First-principles data

alpha-quartz SiO2 (P3121), Ga substituting for Si, 1 in 9 by DFT (LDA) (remark: doubtful: it includes the strain energy of another functional's geometry) → substitution energy E_sub 6.21 eV
Ga2In2AsSb3 (Cm) by PET-OMat-S (machine-learned potential) → volume per atom 31.4 Å3/atom
Mo2S3Se (P2_1/m) by optB88-vdW (remark: doubtful) → m_e* 0.68 mₑ
Rb2CdHgF6 (Fm-3m) by WC → ΔE_f -2.18 eV/atom
hafnium titanium niobium nitride HfTi2Nb3N6 (C2/m) by DFT-PBEsol → a-axis lattice constant 13.40 angstrom, unit cell dimension b 3.064 angstrom, c 6.178 angstrom, volumetric mass density 8.569 g/cm^3, ⟨d_NN⟩ 2.131 angstrom, β (conventional cell) 103.3 deg
Na6SbBi (P-6m2), (11-20) slab, 10.7 Å thick layer by DFT-PBEsol → E_vac − E_CBM 3.16 eV
wurtzite AlSb (P63mc), (11-20) surface, 8.7 Å film by DFT-PBEsol → valence band maximum below the vacuum level 5.12 eV [experiment: AlSb (phase not stated): ionisation energy = 5.22 eV (photothreshold)]
Zr2SiGe (Pmmm) by WC → calculated band-gap energy 0.00 eV
calcium iodide CaI2 (Pnnm) by DFT-r2SCAN → volume per atom 41.9 Å3/atom
LiAsSe2 (C2/m), (110) slab, 5.4 Å thick layer by DFT-PBEsol → surface energy per unit area 0.17 J/m²
calcium zinc antimonide CaZn2Sb2 (P-3m1), (11-20) slab, 4.4 Å thick layer by DFT-PBEsol → surface energy per unit area 0.50 J/m²
BiTeCl (P6_3mc), two-dimensional (2D) nanosheet, 3 layers thick by PBE+D3(BJ) → ⟨d_NN⟩ 2.967 angstrom, vertical height h between the lowest and highest atoms 15.91 angstrom, average interlayer spacing 6.258 angstrom
Fe, (001) film, about 7 Å thick, with Mn for the outermost Fe by WC → work function Φ 3.89 eV
hexagonal GeSb4Te7 by DFT-PBE → calculated widest band gap in the vicinity of the Fermi level 0.300 eV, calculated ε(lowest unoccupied) − ε(highest occupied) 0.300 eV [experiment: GeSb4Te7 (amorphous): optical gap = 0.5 eV (film, optical transmission)]
InGaO3 (R-3), N substituting for O, 1 in 24 by DFT-PBE → a-axis lattice constant 5.314 angstrom, c 14.31 angstrom, avg. dopant–NN distance (4 neighbors) 2.157 angstrom, change in average atomic volume 0.531 %
A15 Ta3Sn by LAK (remark: doubtful: the average over energy may be far from the value at the Fermi level itself, and can even change the other way) → DOS near E_F (about ±0.4 eV) 0.817 states/eV per atom
scandium indium nitride ScInN2 (P4/mmm), (110) slab, 6.8 Å thick layer by DFT (LDA) → surface energy per unit area 1.19 J/m²
copper tin oxide CuSn3O4 (Pmm2), two-dimensional (2D) nanosheet, 3 layers thick by r2SCAN+rVV10 (remark: doubtful) → work function Φ 4.90 eV
HfSiO4 (F-43m), Ag dopant on a Si site, 1 out of 4 by DFT-PBEsol → net magnetic moment of the simulation cell (spin only) 1 μ_B, max. atomic spin moment m_s 0.156 μ_B
hexagonal Na3Sb by MS2 → ΔE_f -0.45 eV/atom [experiment: formation enthalpy = -227 kJ/mol (hexagonal, 298 K)]
SnGe2N4 (Pm) by DFT-r2SCAN → avg. distance from Ge to its 4 NNs 1.869 angstrom
RuFeBr6 (R3), sheet, 2 layers by rev-vdW-DF2 → work function Φ 6.10 eV
zinc selenide ZnSe, neutral Se vacancy, 32-site supercell by HSE06@PBE → calculated widest band gap in the vicinity of the Fermi level 2.502 eV, calculated ε(lowest unoccupied) − ε(highest occupied) 2.502 eV [experiment: undoped ZnSe (F-43m): band gap = 2.67 eV (300 K, direct)]
platinum cobalt silicide PtCo2Si6 (Immm), (001) slab, 22.8 Å thick layer by DFT-PBEsol → DOS near E_F (about ±0.2 eV) 0.337 states/eV per atom
cesium gold oxide CsAuO (Cmcm), (100) slab, 11.6 Å thick layer by DFT-r2SCAN → valence band maximum below the vacuum level 2.89 eV
intermetallic CaAgZn (C2/m), (001) slab, 10.6 Å thick layer by optB88-vdW (remark: doubtful: it includes the strain energy of another functional's geometry) → surface energy per unit area 0.93 J/m²
intermetallic Ni3Cu (I4/mmm), (100) slab, 5.3 Å thick layer by DFT-PBE → DOS near E_F (about ±0.2 eV) 1.545 states/eV per atom, spin polarization P close to the Fermi level -74.24 %, max. atomic spin moment m_s 0.709 μ_B
Si4Ge3C (P-43m) by GFN1-xTB (tight binding) → DOS near E_F (about ±0.4 eV) 0.168 states/eV per atom, E_mix (ref. SiC and SiGe, both F-43m) 138.3 meV atom⁻¹
aluminum selenide AlSe (C2/m), neutral Al vacancy, 36-atom supercell, Se-rich conditions by vdW-DF-C09 (remark: doubtful: it includes the strain energy of another functional's geometry) → energy of formation 0.77 eV
scandium indium aluminum nitride Sc2In3AlN6 (Pm), neutral N vacancy (next to 1 Al, 3 In and 2 Sc), 24-atom supercell, referenced to the pure elements by WC (remark: doubtful: it includes the strain energy of another functional's geometry) → energy of formation 2.95 eV
intermetallic BaPb3 (R-3m), (0001) slab, 14.3 Å thick layer by PET-OMAD-S (machine-learned potential) → surface energy per unit area 0.34 J/m²
tin silicide SnSi7 (R3) by DFT-PBE → a-axis lattice constant 9.731 angstrom, c 5.826 angstrom